Simulation summary

| Crystal | Symmetry | Method | Remark | Top optical phonon [cm-1] |
|---|---|---|---|---|
| MgRuO4 | Pnc2, no. 30 | r²SCAN | without LO-TO splitting | 720 |